tetragonal YSc2InN4 (space group I-4m2, #119) / GW (G0W0@PBE) / calculated minimum direct energy gap: 1.554 eV